Calculated properties

PET-OMat-S (machine-learned potential) predicts that cubic Mg-Y-Au-Ga compound MgYAuGa (F$\bar{4}$3m, No. 216) (remark: without LO-TO splitting) has a highest-frequency Γ mode without LO–TO splitting of 197 cm^-1. MACE-MPA-0 (machine-learned potential) gives cubic antiperovskite Ca$_3$GeO (at 2 GPa) (remark: without LO-TO splitting) a highest-frequency Γ mode without LO–TO splitting of 341 cm^-1.